Task: estimate the PET-OMat-S (machine-learned potential) result for AlInGa2S6 (aluminum indium gallium sulfide) [#146] (under +3.6% shear between [0001] and [1-100]).
Answer: strain energy Es 1.034 meV/atom and σ_shear 0.473 GPa

Task: estimate the PET-OMAD-S+D3(BJ) (machine-learned potential) result for Li5AgCl6 (lithium silver chloride) [#12] (-2% (010) biaxial strain).
Answer: strain energy Es 3.457 meV/atom and average of the two in-plane principal stresses (tension taken as positive) -1.739 GPa

Q: What does SevenNet-0 (machine-learned potential) give for hexagonal indium mononitride (+1.6% axial strain in the [0001] direction)?
A: The strain energy Es is 1.964 meV/atom and the applied uniaxial stress (σ > 0 for tension) is 2.485 GPa.

Task: estimate the PET-OMat-S (machine-learned potential) result for Co3PdMn2 [P3m1] (+2.25% shear strain between [0001] and [11-20]).
Answer: strain energy Es 1.398 meV/atom and σ_shear 1.652 GPa

Task: estimate the AM05 result for Cu2CdSnTe2S2 [Fmm2] (+3% biaxial strain in the (001) plane, other dimensions held).
Answer: strain energy Es 16.91 meV/atom and average of the two in-plane principal stresses (tension taken as positive) 3.354 GPa

Q: What does AM05 give for Mg3CdO4 (magnesium cadmium oxide) [#221] (-1% (111) biaxial strain)?
A: The strain energy Es is 2.322 meV/atom and the average of the two in-plane principal stresses (tension taken as positive) is -3.291 GPa.

Task: estimate the PBEsol result for cubic barium calcium tungsten oxide (+0.8% (001) biaxial strain).
Answer: strain energy Es 1.380 meV/atom and average of the two in-plane principal stresses (tension taken as positive) 2.112 GPa

Task: estimate the WC result for CdHgSe2 [P-4m2] (-0.5% biaxial strain in the (001) plane).
Answer: strain energy Es 0.134 meV/atom and average of the two in-plane principal stresses (tension taken as positive) -0.160 GPa

Task: estimate the PBEsol result for Ba3WO6 (tribarium tungstate) [#148] (+0.8% (0001) biaxial strain).
Answer: strain energy Es 0.651 meV/atom and average of the two in-plane principal stresses (tension taken as positive) 0.872 GPa

Q: What does MACE-MPA-0 (machine-learned potential) give for HgSiN2 [#156] (-1.2% (11-20) biaxial strain)?
A: The strain energy Es is 3.805 meV/atom and the average of the two in-plane principal stresses (tension taken as positive) is -4.058 GPa.

Q: What does r2SCAN give for the Ag-In compound AgIn [#156] (under biaxial strain of +2.4% in the (0001) plane, other dimensions fixed)?
A: The strain energy Es is 8.599 meV/atom and the average of the two in-plane principal stresses (tension taken as positive) is 2.611 GPa.

Q: What does PET-OMat-S+D3(BJ) (machine-learned potential) give for Sc4InN5 (scandium indium nitride) [#12] (-0.8% axial strain in the [001] direction)?
A: The strain energy Es is 0.767 meV/atom and the applied uniaxial stress (σ > 0 for tension) is -2.715 GPa.